First-principles data

| formula | symmetry | system | theory | remark | result |
|---|---|---|---|---|---|
| Mg2AgGaS4 | I-42m | - | r2SCAN+rVV10 | - | lowest photon energy hν with α ≥ 10 μm⁻¹ 3.640 eV; reflectivity at 589 nm 16.79 %; optical constant n at 589 nm 2.389; extinction coefficient k at 589 nm 0.000; optical constant n at 193 nm 2.780; extinction coefficient k at 193 nm 1.290 |
| Y2PdAg | Fm-3m | Pb atom occupying an Ag lattice site, dopant: Pb, 12.5% | v2-sregTM | - | electronic density of states near the Fermi level (within about 0.4 eV) 0.703 states/eV per atom |
| Cu2HgGeSe2Te2 | C2 | Cl atom occupying a Te lattice site, 1 out of 8 | DFT-HSE06 | - | electronic density of states near the Fermi level (within about 0.4 eV) 0.092 states/eV per atom |
| BeCd2Hg2S5 | P1 | - | DFT-HSE06 | - | ΔEf -0.59 eV atom⁻¹ |
| HfSb2 | I4/mcm | Ta atom occupying a Hf lattice site, 1 out of 8 | DFT-r2SCAN | - | electronic density of states near the Fermi level (within about 0.4 eV) 0.334 states/eV per atom |
| CaNbB4 | P6/mmm | (11-20)-oriented surface, film 6.2 angstroms in thickness | HSE12s | - | calculated energy gap 0.00 eV |
| Nb4W3 | P1 | neutral Nb vacancy (site 2 of 4), 35-atom cell, W-rich | DFT-PBEsol | doubtful: it relaxed to a cell whose proportions differ from the given one's by over 8% | formation enthalpy 4.14 eV |
| TaW2Mo | F-43m | neutral Mo vacancy, 32-atom cell | DFT-PBEsol | - | electronic density of states near the Fermi level (within about 0.4 eV) 0.553 states/eV per atom |